DFT results

A sheet of 1T-PtSe2 (P-3m1) (4 layers) was studied in DFT-LDA, where its electron work function equals 5.0 eV.